First-principles data

SiO2 (space group P6222) by DFT (PBE) (remark: doubtful: it includes the strain energy of another functional's geometry) → energy relative to the P3221 structure 1.59 meV/atom